Calculated properties

With r2SCAN, we obtain for Fe$_3$Hf$_2$Mo (R$\bar{3}$m) (remark: not the ground state) a density of states N(E) averaged over approximately E$_F$ ± 0.4 eV of 0.678 states/eV per atom, a spin polarization P close to the Fermi level of 19.88 % and a largest single-site spin moment (m$_{max}$) of 2.411 Bohr magnetons. With PBEsol, we obtain for the (010) La$_5$Sb$_6$Y surface (C2/m) (20.4 Å thick) a specific surface energy of 1.04 J m-2. With r2SCAN, we obtain for Pb substituting for Al in HAlSO5 (C2/c) (1 in 4) a net spin magnetisation per cell of 1 Bohr magnetons and a largest single-site spin moment (m$_{max}$) of 0.213 Bohr magnetons. With vdW-DF3-opt1, we obtain for the (10$\bar{1}$0) Al$_3$CoSc$_3$Sn$_2$ surface (P$\bar{6}$2m) (18.0 Å thick) a vacuum work function of 4.04 eV. Calculations on TiCuAl4 (I4/mmm) with WC yield a density of states N(E) averaged over approximately E$_F$ ± 0.4 eV of 0.810 states/eV per atom. Calculations on a (001) film of SrMgZn (about 8 Å thick (on the ordered crystal's own axes), with Ca for the outermost Sr) with HSE06 yield a calculated electronic band gap of 0.00 eV. With MS0, we obtain for half-Heusler DyPtSb a density of states N(E) averaged over approximately E$_F$ ± 0.2 eV of 2.590 states/eV per atom, a ⟨v$_F$⟩ of 0.482 10⁵ m/s, a spin polarization P close to the Fermi level of -95.19 % and a largest single-site spin moment (m$_{max}$) of 4.697 Bohr magnetons. Calculations on the (001) LaRh$_4$Sn$_6$ surface (I$\bar{4}$2m) (14.4 Å thick) with r2SCAN yield a density of states N(E) averaged over approximately E$_F$ ± 0.2 eV of 0.516 states/eV per atom. Calculations on monoclinic AuCoHf2 (No. 11) with PBEsol yield a lowest zone-centre optic mode frequency (negative when imaginary) of 59.42 cm⁻¹. Calculations on Ra2CaSeO6 (Fm-3m) with HSE06 yield a calculated minimum direct band gap of 3.855 eV. With r2SCAN, we obtain for the (100) GdO$_4$Sr$_2$ surface (Pbam) (9.2 Å thick) an electron affinity of 5.18 eV. Calculations on the (001) Co$_5$Se$_8$ surface (F$\bar{4}$3m) (4.8 Å thick) with r2SCAN-L (remark: doubtful: it includes the strain energy of another functional's geometry) yield a specific surface energy of 0.37 J m-2. With r2SCAN+D3(BJ), we obtain for Hg2SeS (P21/m) a calculated electronic band gap of 1.41 eV. With WC, we obtain for a (110) slab of CsS$_3$Sn (~7 Å thick) an ionization energy of 5.08 eV. With HSE06, we obtain for the (110) CuGaPt$_4$ surface (C2/m) (10.8 Å thick) a vacuum work function of 4.80 eV. Calculations on Li2TlAsSeS3 (Cm) with HSE06 yield a formation energy of -0.70 eV atom⁻¹. Calculations on a sheet of AcSbOSe2 (P4/nmm) (2 layers) with r2SCAN+D3(BJ) yield a cleaving energy of 0.53 J m-2. With MVS, we obtain for a neutral Mg vacancy in MgZr4InC2 (P-6m2) (32-atom cell) a density of states N(E) averaged over approximately E$_F$ ± 0.4 eV of 0.435 states/eV per atom. With WC, we obtain for Sc substituting for Ba in Ba2LaRuO6 (P-1) (1 in 6) (remark: not the ground state; doubtful: it includes the strain energy of another functional's geometry) a substitutional energy of 0.12 eV. With optB88-vdW, we obtain for neutral V$_{Ca}$ in Al$_3$Ca$_2$Pd (R$\bar{3}$m) (supercell of 24 atoms) a density of states N(E) averaged over approximately E$_F$ ± 0.4 eV of 0.488 states/eV per atom. With SevenNet-l3i5 (machine-learned potential), we obtain for Si$_4$TiV (F222) (remark: without LO-TO splitting) a highest phonon wavenumber at q = 0 (without LO–TO splitting) of 447 cm⁻¹. With HSE06, we obtain for Ge substituting for Pb (6-fold site) in Pb2O3 (R-3) (1 in 16) (remark: doubtful: it includes the strain energy of another functional's geometry) a substitutional energy of -2.67 eV. With HSE06, we obtain for the (0001) C$_3$CoN$_3$Sr$_3$ surface (P6$_3$/m) (10.7 Å thick) a calculated minimum direct band gap of 0.983 eV. With PBEsol, we obtain for AlPSZn (R3m) an incompressibility of 81 GPa. Calculations on the (10$\bar{1}$0) AgW$_6$ surface (R$\bar{3}$) (6.9 Å thick) with optB88-vdW (remark: doubtful: it includes the strain energy of another functional's geometry) yield a specific surface energy of 2.68 J m-2. Calculations on Cu$_4$NiZr (F$\bar{4}$3m) with r2SCAN-L (remark: doubtful: it includes the strain energy of another functional's geometry) yield a formation energy of -0.15 eV atom⁻¹. With PBEsol, we obtain for the (110) surface of Co8Al (I4/mmm) (10.5 Å film) a magnetic moment of 1.35 μB per atom. With HSE06, we obtain for the (11$\bar{2}$0) dihafnium sulfide surface (P6$_3$/mmc) (6.7 Å thick) a density of states N(E) averaged over approximately E$_F$ ± 0.2 eV of 0.494 states/eV per atom. Calculations on the (100) AsAuTe surface (C2/m) (5.9 Å thick) with MS0 (remark: doubtful) yield a density of states N(E) averaged over approximately E$_F$ ± 0.2 eV of 0.401 states/eV per atom. Calculations on the (010) BiCoCuIn surface (Pmc2$_1$) (11.0 Å thick) with r2SCAN yield a density of states N(E) averaged over approximately E$_F$ ± 0.2 eV of 0.697 states/eV per atom. With HSE06, we obtain for MoTi$_5$ (P$\bar{1}$) (remark: doubtful: it includes the strain energy of another functional's geometry) a formation energy of -0.01 eV atom⁻¹. Calculations on LaCe3Ni4Bi4 (P-43m) with PET-OMat-S (machine-learned potential) yield a G$_H$ of 35.95 GPa, an E$_{VRH}$ of 92.55 GPa, a largest normal-mode wavenumber at the simulation cell's Brillouin-zone center of 150.0 cm⁻¹, an energy relative to the composition-weighted average of LaNiBi and CeNiBi in their F$\bar{4}$3m forms of -2.669 meV per atom, a Poisson's ratio from the Hill-averaged bulk and shear moduli of 0.287 and a polycrystalline longitudinal sound velocity of 3.607 km s⁻¹.